RbAgBrCl (Cmcm); r2SCAN+rVV10; effective mass of electrons 0.37 m_0
Sr₂Sb₃ (P2₁/c); r2SCAN+rVV10; effective mass of electrons at an angle of 19° to the crystallographic c axis 0.24 m_0; effective mass of conduction electrons along a direction inclined 19° to the reciprocal lattice vector a* 0.38 m_0; effective mass of electrons along the crystallographic b axis 0.53 m_0
Sn₂Ni₉Ca (P4/mbm); r²SCAN; average Bader volume per Ca atom 12.4 Å³; average Bader volume per Ni atom 12.6 Å³; average Bader volume per Sn atom 17.9 Å³
Fe₂La₂O₃S₂ (I4/mmm); r²SCAN; Vzz(S) -3.37 ×10²¹ V/m²; S quadrupolar asymmetry parameter ηQ 0.00; absolute value of the nuclear quadrupole coupling constant of sulfur 5.65 MHz; max. NQR freq. (S) 2.82 MHz
CuIr2Te4 (Fd-3m); r²SCAN; absorptive part of the interband relative permittivity at 3 eV 15; absorptive part of the interband relative permittivity at 5 eV 9.9
cubic K₂TeCl₆; r2SCAN+rVV10; ∂Eg/∂p -106 meV/GPa; theoretical dE_g/d ln V 2.02 eV; theoretical change in the smallest direct energy gap per unit volumetric strain 1.08 eV; bulk modulus (K) 19.0 GPa
PdCoMgO₄ (Imma); r2SCAN+U; cell volume per atom 11.1 Å³ per atom
Ga₃Y₂Ge₂ (C2/m); r²SCAN; 4d-projected local density of states at the Fermi level per eV per yttrium atom 0.41; 4s-projected local density of states at the Fermi level per eV per gallium atom 0.055; 4p-projected local density of states at the Fermi level per eV per gallium atom 0.17; 4s-projected local density of states at the Fermi level per eV per germanium atom 0.024; 4p-projected local density of states at the Fermi level per eV per germanium atom 0.16
Fe₂LiKP₂ (P4mm); r²SCAN; E_form -0.50 eV per atom
BiDyK₂Se₄ (P2/m); HSE (remark: 4f levels left out); theoretical smallest direct band-gap energy Eg,dir 2.58 eV
Zn₄TaHf (F-43m); r²SCAN; average Bader volume per Hf atom 15.2 Å³; average Bader volume per Ta atom 19.1 Å³; average Bader volume per Zn atom 14.4 Å³
Pt₆Ni₃La₂Ca (R-3m); r²SCAN; cell volume per atom 17.8 Å³ per atom